ωB97X-D3(BJ) run on gaseous Se(SiMe3)Cl⁻, doublet, anion of: chloro(trimethylsilyl)selenium finished: zero-point energy = 3.071 eV
scalar-relativistic ωB97M-V run on neutral As atom interacting with a neutral Te atom in vacuum, lowest electronic state found, relative to the separated-atom limit (remark: not checked against measurements) finished: interaction energy (0.3 Å apart) = 10208.7 eV, interaction energy (0.35 Å apart) = 6917.0 eV, interaction energy (0.45 Å apart) = 3431.5 eV, interaction energy (0.5 Å apart) = 2476.4 eV, interaction energy (0.6 Å apart) = 1397.4 eV, interaction energy (0.7 Å apart) = 839.5 eV
PBE0-D3(BJ)//ωB97X-D3(BJ) run on the gas-phase addition MoO2I2 + NH3 → Mo(NH2O)(OH)I2 (remark: not checked against measurements) finished: reaction enthalpy at 298 K = 166.0 kJ/mol
PBEsol run on platinum cluster containing 6 atoms, supported on tantalum(110), lowest-energy isomer identified, without surface reaction (remark: the same calculation in r2SCAN+rVV10 missed its lab check) finished: binding energy per atom against isolated adatoms (positive if bound) = 0.04 eV, energy to detach one atom as an isolated adatom = 0.09 eV, energy per atom relative to the bulk metal = -1.28 eV, energy to split into adsorbed clusters of 4 and 2 atoms = 0.24 eV, energy to split into adsorbed clusters of 3 and 3 atoms = 0.30 eV